According to DD-PBE0, a-InGaZnO4:O_i (at a site where it rests at charge 0 as a peroxide ion, with O bonded to In at 2.22 Å, and O bonded to Ga at 1.92 Å, Ga at 2.08 Å, In at 2.39 Å) (remark: a learned potential made the glass; not checked against measurements, and a related check on crystals missed; one site in one model; includes a lasting rearrangement of the glass) has a transition level below conduction band (0/-2) of 1.61 eV and a transition level above valence band (0/-2) of 1.99 eV.